When the phosphorus vacancy in the indium core of the 90° Shockley partial in InP (space group No. 216) (Burgers vector 1/6⟨112⟩, line along ⟨110⟩, glide plane (111), core structure: glide set, with the double-period reconstruction, one defect per 16.7 Å of line) is calculated with r²SCAN, the lowest-energy site to core center distance (q = +1) is 0.6 Å and the excess Voronoi volume of its most stable site in the clean dislocation core, for charge state +1 is 0.6 %. We ran r²SCAN on carbon interstitial at the extrinsic Frank partial in C (space group No. 227) (Burgers vector 1/3⟨111⟩, line along ⟨110⟩, fault plane (111), core structure: 5/7 ring, with every atom fourfold, one defect per 10.1 Å of line) and found that its lowest-energy site to core center distance (q = 0) is 1.4 Å and its excess Voronoi volume of its most stable site in the clean dislocation core, for charge state 0 is 8.3 %.